{"compound": "orthorhombic L-cysteine (C₃H₇NO₂S)", "method": "HSE12s", "computed direct band gap [eV]": 6.282}